First-principles data

At the r²SCAN molecular dynamics level, the recoil ejection of F from the surface of pristine Al(100) after an uptake of 18.9 F atoms nm⁻² (T = 0 K, cell area A = 1.27 nm², outward recoil ⊥ surface, F bound to 1 surface Al, height −0.01 Å relative to the topmost atom) (remark: not checked against measurements) shows an estimated final outward KE of ejected F following a recoil of 9.075 eV of 0.20 eV and an estimated final outward KE of ejected F following a recoil of 10.41 eV of 1.95 eV.
At the r²SCAN molecular dynamics level, the recoil ejection of F from the surface of fluorinated monoclinic HfO2 (001) bearing 7.6 bridge-bonded F/nm², then modified by 5.7/nm² substitutions of 2 F for an O (F sitting 2.37 Å below the top atom, 3-fold coordinated to substrate Hf, kicked straight out along the normal, lateral cell area 1.06 nm², 0 K) (remark: not checked against measurements) shows an estimated final outward KE of ejected F following a recoil of 16.62 eV of 0.25 eV.
At the r²SCAN molecular dynamics level, the recoil ejection of F from the surface of pristine W(110) after an uptake of 28.3 F atoms nm⁻² (outward normal impulse on an outermost fluorine atom bound to 1 surface tungsten atom, 0.85 nm² simulation cell at 0 K) (remark: not checked against measurements) shows an estimated final outward KE of ejected F following a recoil of 6.796 eV of 0.21 eV and an estimated final outward KE of ejected F following a recoil of 9.292 eV of 2.75 eV.